Simulation summary

We ran r²SCAN + spin-orbit coupling on alpha-Rh2As (remark: not checked against measurements) and found that its ρ₀λ product (constant mean free path approximation) is 10.4 ×10⁻¹⁶ Ω m².

We ran LAK on Hf3Cu4Si2 in P-62m (r2SCAN structure) and found that its ρ₀λ product along a (constant mean free path approximation) is 27.2 ×10⁻¹⁶ Ω m², its c-axis ρ₀λ figure of merit in the constant-mean-free-path approximation is 25.0 ×10⁻¹⁶ Ω m² and its resistivity scaling figure of merit ρλ (constant-λ approximation, from orientation-averaged σ) is 26.4 ×10⁻¹⁶ Ω m².